Simulation summary

When V2Co in I4/mcm is calculated with DFT-PBEsol (remark: without LO-TO splitting), the highest Γ-point phonon frequency is 395 cm^-1.

When Sc2 Te1 in P6_3mc, hexagonal is calculated with SevenNet-l3i5 (machine-learned potential) (remark: without LO-TO splitting), the highest Γ-point phonon frequency is 214 cm^-1.

When In2Al4N5P in P3m1 is calculated with MACE-MPA-0 (machine-learned potential) (remark: without LO-TO splitting), the highest Γ-point phonon frequency is 748 cm^-1.

When Sc1 Zr8 in P6/mmm, hexagonal is calculated with DFT-PBEsol (remark: without LO-TO splitting), the highest Γ-point phonon frequency is 190 cm^-1.

When Al1 Lu1 N4 O2 Ta2 in Fmm2, orthorhombic is calculated with MACE-MPA-0+D3(BJ) (machine-learned potential) (remark: without LO-TO splitting), the highest Γ-point phonon frequency is 948 cm^-1.

We ran MACE-MPA-0 (machine-learned potential) on Hf1 O6 Ti1 Zr1 in I4mm, tetragonal (remark: without LO-TO splitting) and found that its highest Γ-point phonon frequency is 670 cm^-1.

We ran PET-OMAD-S (machine-learned potential) on Al3 In1 N6 Sc2 in P1, triclinic (remark: without LO-TO splitting) and found that its highest Γ-point phonon frequency is 670 cm^-1.

When Cr1 La1 Ru1 Si2 in I-4m2, tetragonal is calculated with PET-OMat-S (machine-learned potential) (remark: without LO-TO splitting), the highest Γ-point phonon frequency is 371 cm^-1.

We ran DFT-PBEsol on Ir2 Ti1 V1 Y1 in I-4m2, tetragonal (remark: without LO-TO splitting) and found that its highest Γ-point phonon frequency is 307 cm^-1.

We ran rVV10 on C18H10Cl2 in P-1, triclinic (at 6 GPa) (remark: doubtful: the cell isn't fully relaxed; without LO-TO splitting) and found that its highest Γ-point phonon frequency is 3169 cm^-1.

When PoPBr in P3m1 is calculated with rev-vdW-DF2 (remark: without LO-TO splitting), the highest Γ-point phonon frequency is 293 cm^-1.

When Ti3VWN5 in R3m is calculated with MACE-MPA-0 (machine-learned potential) (remark: without LO-TO splitting), the highest Γ-point phonon frequency is 545 cm^-1.

We ran DFT-r2SCAN on Pd12 W1 in Im-3, cubic (remark: without LO-TO splitting) and found that its highest Γ-point phonon frequency is 226 cm^-1.

We ran DFT-HSE06 on Mo2W5 in R-3m (remark: without LO-TO splitting) and found that its highest Γ-point phonon frequency is 250 cm^-1.

We ran DFT-r2SCAN on Ga4 Hf1 Ti2 in Immm, orthorhombic (remark: without LO-TO splitting) and found that its highest Γ-point phonon frequency is 288 cm^-1.

When O3 Ru1 Sr1 in P6_3mc, hexagonal is calculated with DFT-PBEsol (remark: without LO-TO splitting), the highest Γ-point phonon frequency is 686 cm^-1.